Within r²SCAN, alpha-AgGaO$_{2}$ (R$\bar{3}$m, No. 166) (-3% uniaxial strain along [0001]) is found to have a mean strain normal to the load axis of 0.786 %.